According to HSE06, VNb in Fd-3m, no. 227 (in the unit cell of TaNb) has a mean density of states in a window of roughly ±0.2 eV centred on E_F of 0.784 states/eV per atom and a spin polarization around the Fermi energy of 14.83 %. According to MACE-MPA-0 (machine-learned potential), MgCd2Ir9 in Imm2, no. 44 has a transverse sound velocity v_t of the polycrystalline aggregate of 2.226 km/s and an elastic-constant Debye temperature T_D of 299.9 K. According to GGA-PBEsol, Be3Cd5S8 in R3m, no. 160 has a directional harmonic mean hole mass ⟨1/m_h*⟩⁻¹ of 0.446 mₑ, a G_VRH of 22.32 GPa, an E_VRH of 60.25 GPa, a stiffness matrix element C11 of 88.85 GPa and a stiffness matrix element C12 of 46.73 GPa. At the r²SCAN level, NaSbSe2 in R-3m (+1.5% biaxial strain in the (11-20) plane) shows a volume of 26 Å³/atom. According to GGA-PBEsol, Ir2Si3 in P-3m1, no. 164 has a bulk elastic modulus of 223 GPa. At the HSEsol level, YCuGa5 in P4/mmm, no. 123 shows a lowest q = 0 optical phonon frequency ν_opt (minus sign if imaginary) of 71.36 1/cm. According to HSE06, ordered Cs0.5Rb0.5Te in Pmc2_1, no. 26 has a calculated electronic band gap of 1.7 eV. According to r²SCAN, FeAu3 in Pmmn, no. 59 has a volume of 16 Å³/atom. At the GFN1-xTB (tight binding) level, B2NP in Pmn21 shows a volume of 9 Å³/atom. According to MACE-MPA-0 (machine-learned potential), WVMoCr in P4mm, no. 99 has a volume of 14 Å³/atom. According to GGA-PBEsol, KC2N2I in C2/m, no. 12 has a static k value of 5. According to SevenNet-0 (machine-learned potential), NaRhF6 in R-3 has an enthalpy of formation of -1.7 eV per atom. At the GGA-PBEsol level, Zr3Ti3SiAs2 in P-62m (remark: doubtful) shows an electron-phonon resistivity at 300 K of 78 uOhm cm. According to GGA-PBEsol, Ta2NbCN2 in Cm, no. 8 has a calculated electronic band gap of 0.0 eV. At the PET-OMat-S (machine-learned potential) level, TaTiC in Cm, no. 8 shows a bulk elastic modulus of 211 GPa. At the GGA-PBEsol level, KMgCuS2 in P2/c, no. 13 shows a bulk elastic modulus of 25 GPa. At the HSE12s level, Ca2Rh3 in Immm, no. 71 shows a mean density of states in a window of roughly ±0.2 eV centred on E_F of 0.317 states/eV per atom, a spin polarization around the Fermi energy of -29.66 % and a highest spin moment of any atom of 0.810 μB. At the PBEsol+DMFT level, K2CoF2Br2 in C2/m, no. 12 (ε_biax = +2% in the (001) plane, all other strains zero) shows a highest long-lived on-site d-electron moment in the paramagnetic (PM) phase of 2.957 μB and a largest unscreened (instantaneous) d-shell local moment of 2.969 μB. According to GGA-PBEsol, SrTiGe in P4/nmm, no. 129 (in the unit cell of SrMnGe) has a lowest q = 0 optical phonon frequency ν_opt (minus sign if imaginary) of 86.48 1/cm. According to r²SCAN, ZnHfAs2 in R-3m, no. 166 has a lowest q = 0 optical phonon frequency ν_opt (minus sign if imaginary) of 54.24 1/cm. According to GGA-PBEsol, Pb2ScNbO6 in P4/mmm (remark: doubtful) has a CBM effective mass of 0.43 mₑ. At the r²SCAN level, ordered Mg0.5Zn0.5Se0.5S0.5 in P1, no. 1 shows a longest S bond length in the first coordination shell of 2.492 Å. At the PET-OMat-S (machine-learned potential) level, LuNa2GaS4 in I-4, no. 82 shows an enthalpy of formation of -1.3 eV per atom. At the r²SCAN level, YNaS2 in P2/m shows a static k value of 12.